Computed values

1. monoclinic HfO2 (P21/c), In on Hf's site next to La on Hf's site, charge -1, spin 1/2, about C1 symmetry, nucleus: Hf with 7 O at 2.05 to 2.21 Å, 2.18 Å from the atom with the most spin: DD-PBE0 on HSE06 geometries (remark: this charge is never the stable one; the isotropic part lacks core polarization) Hf-177 isotropic HFCC -8.75 MHz, dipolar ¹⁷⁷Hf hyperfine coupling constant T (A∥ = a$_{iso}$ + 2T) -0.43 MHz